Computed values

formula & space group & theory & result & experiment \\
\hline
Co$_{6}$MoNb & P$\bar{6}$m2 & PET-OMat-S (machine-learned potential) & C$_{44}$ 102.0 GPa; Poisson's ratio (Voigt–Reuss–Hill average) 0.282; speed of sound (longitudinal, polycrystalline) 6.256 km s⁻¹; transverse sound velocity v$_{t}$ of the polycrystalline aggregate 3.446 km s⁻¹; Debye temperature Θ$_{D}$ from the average sound velocity 502.9 K & - \\
tantalum carbide & F$\bar{4}$3m & DFT (PBE) & C$_{44}$ 85.63 GPa; Poisson's ratio (Voigt–Reuss–Hill average) 0.340; speed of sound (longitudinal, polycrystalline) 5.417 km s⁻¹; transverse sound velocity v$_{t}$ of the polycrystalline aggregate 2.670 km s⁻¹; Debye temperature Θ$_{D}$ from the average sound velocity 369.3 K & TaC (NaCl type, Fm-3m): Debye temperature = 572 K (from elastic constants); TaC (face centered cubic, Fm-3m): Poisson's ratio = 0.24 \\
niobium phosphide & P$\bar{6}$m2 & PET-OMAD-S (machine-learned potential) & C$_{44}$ 170.1 GPa & - \\
Fe$_{3}$Ti & P4/mmm & PET-OMat-S (machine-learned potential) & C$_{44}$ 92.87 GPa; Poisson's ratio (Voigt–Reuss–Hill average) 0.285; speed of sound (longitudinal, polycrystalline) 5.772 km s⁻¹; transverse sound velocity v$_{t}$ of the polycrystalline aggregate 3.166 km s⁻¹; Debye temperature Θ$_{D}$ from the average sound velocity 457.0 K & - \\